Simulation summary

| formula | symmetry | theory | electronic DOS in a window of about ±0.2 eV centered on the Fermi energy [states/eV per atom] |
|---|---|---|---|
| Na2Mg3P2S | No. 123 | r2SCAN | 0.167 |